{"compound": "ordered W₀.₅Mo₀.₅S₂", "system": "nanosheet", "method": "HSEsol", "E_vac − E_CBM [eV]": 3.87}
{"compound": "Bi₃GaSe₃Te₃", "system": "nanosheet, lattice parameters set to Bi₃SbSe₃Te₃ values", "method": "r2SCAN", "E_vac − E_CBM [eV]": 4.96}
{"compound": "GaAlTe2", "system": "sheet, +1.6% biaxial strain in its plane", "method": "PBE+D3(BJ)", "remark": "doubtful", "E_vac − E_CBM [eV]": 3.61}
{"compound": "SnBiSbTe₄", "system": "nanosheet", "method": "HSE06", "remark": "doubtful: the step to a band edge, which was taken from another method's bands, may not hold here", "E_vac − E_CBM [eV]": 4.09}
{"compound": "Bi₃AsSe₆", "system": "nanosheet, uniaxial ε = +4.8% along the shortest lattice translation", "method": "PBE", "remark": "doubtful", "E_vac − E_CBM [eV]": 5.43}
{"compound": "In6TeS2Se3", "system": "sheet, -1.2% biaxial strain in its plane", "method": "LDA", "E_vac − E_CBM [eV]": 4.56}
{"compound": "Cd₂PCl", "system": "nanosheet, uniaxial strain of +2.4% in the sheet plane, transverse to the shortest primitive vector", "method": "MS2", "remark": "doubtful", "E_vac − E_CBM [eV]": 4.40}
{"compound": "HfSnSeS3", "system": "sheet, -1.6% uniaxial strain in its plane, at right angles to a shortest lattice vector", "method": "HSE06", "E_vac − E_CBM [eV]": 6.01}
{"compound": "Hf3Se5Te", "system": "sheet", "method": "PBE", "E_vac − E_CBM [eV]": 4.88}
{"compound": "PtSe₂", "system": "nanosheet, +1% equibiaxial in-plane strain", "method": "PBE", "E_vac − E_CBM [eV]": 4.40}
{"compound": "ordered CdS₀.₅Se₀.₅", "system": "nanosheet", "method": "PBE", "remark": "doubtful", "E_vac − E_CBM [eV]": 4.60}
{"compound": "ordered SnS₁.₅Se₀.₅", "system": "nanosheet", "method": "PBE", "remark": "doubtful", "E_vac − E_CBM [eV]": 5.20}
{"compound": "ordered Hf₀.₅Zr₀.₂₅Ti₀.₂₅NBr", "system": "nanosheet", "method": "HSE06", "remark": "doubtful", "E_vac − E_CBM [eV]": 4.57}
{"compound": "As₂Se₃", "system": "nanosheet, uniaxial strain of +2.4% in the sheet plane, transverse to the shortest primitive vector", "method": "PBE0@PBE", "E_vac − E_CBM [eV]": 4.08}
{"compound": "HfSe₂", "system": "nanosheet", "method": "HSE06", "E_vac − E_CBM [eV]": 4.76}
{"compound": "SnPtSe₄", "system": "nanosheet, lattice parameters set to SnPtS₄ values", "method": "rSCAN", "E_vac − E_CBM [eV]": 4.66}